Computed values

We ran AM05 on AuCu (Pm-3m) (+2.4% biaxial strain in the (001) plane) (remark: doubtful: the k-mesh, or the interpolation on it, may be too coarse) and found that its energy relative to the unstrained cell is 0.845 meV/atom.

We ran SevenNet-0 (machine-learned potential) on Mg2Hg3Te5 (I-4m2) (-0.8% biaxial strain in the (001) plane) and found that its energy relative to the unstrained cell is 0.468 meV/atom and its mean in-plane stress, positive in tension is -0.263 GPa.

We ran PET-OMAD-S (machine-learned potential) on CuSn2Te3 (Immm) (+3.6% uniaxial strain along [100]) and found that its energy relative to the unstrained cell is 5.143 meV/atom and its uniaxial stress, positive in tension is 1.724 GPa.

We ran PET-OMat-S (machine-learned potential) on BaZrO3 (I4/mcm) (+6.75% shear strain between [100] and [001]) (remark: doubtful) and found that its energy relative to the unstrained cell is 18.19 meV/atom and its shear stress is 5.696 GPa.

When YTi2N3 (I4/mmm) (+1% biaxial strain in the (001) plane) is calculated with PBEsol, the energy relative to the unstrained cell is 3.321 meV/atom and the mean in-plane stress, positive in tension is 4.929 GPa.

We ran r²SCAN+D3(BJ) on ScTaS4 (P2/m) (+2.4% biaxial strain in the (100) plane) and found that its energy relative to the unstrained cell is 12.31 meV/atom and its mean in-plane stress, positive in tension is 3.754 GPa.

When stannite Cu2ZnGeSe4 (+1% uniaxial strain along [110]) is calculated with PBEsol, the energy relative to the unstrained cell is 0.486 meV/atom and the uniaxial stress, positive in tension is 0.746 GPa.

We ran rev-vdW-DF2 on AuCl3 (P2_1/c) (-0.5% uniaxial strain along [100]) and found that its energy relative to the unstrained cell is 0.041 meV/atom and its uniaxial stress, positive in tension is -0.077 GPa.

When RbKCu4Cl4I2 (Pm) (+1.5% biaxial strain in the (100) plane) is calculated with PET-OMat-S (machine-learned potential), the energy relative to the unstrained cell is 0.719 meV/atom and the mean in-plane stress, positive in tension is 0.249 GPa.

When Pb6CdSTe6 (R3m) (+1% biaxial strain in the (0001) plane, other dimensions held) is calculated with PBEsol, the energy relative to the unstrained cell is 1.944 meV/atom and the mean in-plane stress, positive in tension is 1.027 GPa.

When scheelite-type KTcO4 (+1.6% biaxial strain in the (001) plane, other dimensions held) is calculated with rSCAN, the energy relative to the unstrained cell is 0.855 meV/atom and the mean in-plane stress, positive in tension is 0.848 GPa.

We ran r2SCAN on WMoRu5Ag (Amm2) (+2.4% biaxial strain in the (001) plane) and found that its energy relative to the unstrained cell is 25.30 meV/atom and its mean in-plane stress, positive in tension is 11.63 GPa.

We ran SevenNet-l3i5 (machine-learned potential) on CuAuSn (I4/mmm) (+3.6% uniaxial strain along [100], other dimensions held) and found that its energy relative to the unstrained cell is 7.990 meV/atom and its uniaxial stress, positive in tension is 3.610 GPa.

We ran PET-OMat-S (machine-learned potential) on NiRhPdGa (F-43m) (+2% biaxial strain in the (001) plane) and found that its energy relative to the unstrained cell is 2.630 meV/atom and its mean in-plane stress, positive in tension is 1.842 GPa.

When ZrCr6Ge6 (P6/mmm) (-2.25% uniaxial strain along [0001]) is calculated with PET-OMat-S (machine-learned potential), the energy relative to the unstrained cell is 7.378 meV/atom and the uniaxial stress, positive in tension is -7.763 GPa.

When moganite (SiO2) (C2/c) (+1.5% shear strain between [010] and [001]) is calculated with non-SCC DFTB (tight binding), the energy relative to the unstrained cell is 0.002 meV/atom and the shear stress is 0.011 GPa.

When BaTi2O5 (Pnma) (-0.8% uniaxial strain along [010]) is calculated with r2SCAN, the energy relative to the unstrained cell is 0.486 meV/atom and the uniaxial stress, positive in tension is -1.353 GPa.

When BaCa5O6 (C2/m) (-1.5% biaxial strain in the (001) plane) is calculated with rigid-ion Morse (force field), the energy relative to the unstrained cell is 3.283 meV/atom and the mean in-plane stress, positive in tension is -2.421 GPa.

When TaSiC2 (P3m1) (-0.8% biaxial strain in the (0001) plane) is calculated with PET-MAD-S 1.6 (machine-learned potential), the energy relative to the unstrained cell is 1.479 meV/atom and the mean in-plane stress, positive in tension is -2.420 GPa.

We ran PET-OMat-S (machine-learned potential) on La2NiSb (Pnma) (+2% uniaxial strain along [001], other dimensions held) and found that its energy relative to the unstrained cell is 2.091 meV/atom and its uniaxial stress, positive in tension is 1.180 GPa.

We ran PET-OMat-S (machine-learned potential) on Ga4NP2As (Cm) (-1.5% uniaxial strain along [001]) and found that its energy relative to the unstrained cell is 1.901 meV/atom and its uniaxial stress, positive in tension is -2.078 GPa.

When Ga4AlBAs6 (P3m1) (+2% biaxial strain in the (11-20) plane) is calculated with GFN1-xTB (tight binding), the energy relative to the unstrained cell is 6.551 meV/atom and the mean in-plane stress, positive in tension is 2.366 GPa.

We ran Tersoff (force field) on 21R-SiC (-3% uniaxial strain along [1-100], other dimensions held) and found that its energy relative to the unstrained cell is 14.56 meV/atom and its uniaxial stress, positive in tension is -15.23 GPa.

We ran r2SCAN on BaSrTi2O6 (P4/mmm) (+1.6% biaxial strain in the (001) plane, other dimensions held) and found that its energy relative to the unstrained cell is 7.731 meV/atom and its mean in-plane stress, positive in tension is 6.445 GPa.

When Ba3Ga4Ge2 (C2/m) (-0.75% biaxial strain in the (001) plane) is calculated with MACE-MPA-0 (machine-learned potential), the energy relative to the unstrained cell is 0.833 meV/atom and the mean in-plane stress, positive in tension is -0.641 GPa.

When vacancy-ordered double perovskite Cs2PtCl6 (+1.6% uniaxial strain along [110], other dimensions held) is calculated with PET-MAD-S 1.6 (machine-learned potential), the energy relative to the unstrained cell is 0.453 meV/atom and the uniaxial stress, positive in tension is 0.298 GPa.

We ran CHGNet 0.3.0+D3(BJ) (machine-learned potential) on Cd2SeTe (P-4m2) (+3% uniaxial strain along [100]) and found that its energy relative to the unstrained cell is 0.327 meV/atom and its uniaxial stress, positive in tension is -0.013 GPa.

We ran MACE-MPA-0 (machine-learned potential) on Ti2P2O9 (P2_1/c) (+1.6% uniaxial strain along [010]) and found that its energy relative to the unstrained cell is 0.869 meV/atom and its uniaxial stress, positive in tension is 1.060 GPa.

When Pb4CdS3Se2 (R3m) (+0.75% biaxial strain in the (11-20) plane) is calculated with PBEsol, the energy relative to the unstrained cell is 0.720 meV/atom and the mean in-plane stress, positive in tension is 0.652 GPa.

When K2NiF4-type Ca2GeO4 (I4/mmm) (+0.75% biaxial strain in the (100) plane) is calculated with rigid-ion Morse (force field), the energy relative to the unstrained cell is 1.185 meV/atom and the mean in-plane stress, positive in tension is 2.130 GPa.

When Zr4N3 (R3m) (+1.6% biaxial strain in the (0001) plane, other dimensions held) is calculated with PBEsol, the energy relative to the unstrained cell is 9.899 meV/atom and the mean in-plane stress, positive in tension is 7.139 GPa.

When cubic InN (+4.5% shear strain between [110] and [001]) is calculated with MS-PBEl, the energy relative to the unstrained cell is 7.313 meV/atom and the shear stress is 3.442 GPa.